First-principles data

When Se on O's site in wurtzite ZnO (P63mc) (charge +1, spin 1/2, about C1 symmetry, nucleus: Zn with 3 O at 1.92 to 1.93 Å and 1 Se at 2.49 Å, 2.49 Å from the atom with the most spin) is calculated with HSE06, the quadrupole coupling constant of ⁶⁷Zn is 47.6 MHz, the ηQ is 0.11, the ∫(ρ↑ − ρ↓) dV over the atom's Voronoi cell is 0.060 electrons, the atomic s spin population ρs (PAW sphere) is -0.009 electrons, the Np↑ − Np↓ in the atom's PAW sphere is 0.010 electrons and the d-orbital spin population in the atom's PAW sphere is 0.039 electrons.